[Hf(C7H4O3)(OH)4]²⁻ dissolved in water (octahedral, singlet, ligand bound by 1 carboxyl O and 1 phenolic O; ligand, in any protonation state: salicylate) was studied in B3LYP-D4/C-PCM with 12 explicit outer waters, where its mean Hf–O bond length to the ligand's phenol group equals 2.127 Å, its mean coordination bond length ⟨Hf–O(carboxyl)⟩ equals 2.164 Å, its mean bond length ⟨Hf–OH⟩ equals 2.091 Å, its number of solute–outer water hydrogen bonds with the solute as donor equals 2 and its number of H-bonds accepted from outer-shell waters equals 9.